Computed values

Q: What does hybrid DFT (HSE06) give for a Si dangling bond (backed by three O) near the interface of SiO2 on Si0.5Ge0.5(001) strained to Si (3.6 Å into the amorphous SiO2 from interface 2, total charge 0, reaction: Si• + H2S → Si-SH + H) (remark: one path at one site in one model; not checked against measurements)?
A: The initial-state energy relative to the isolated neutral dangling bond and gas-phase H2S is 0.07 eV, the apparent activation energy relative to the separated neutral dangling bond and gas-phase H2S is 0.26 eV and the formation energy of the final state from the neutral dangling bond and gas-phase H2S is 0.20 eV.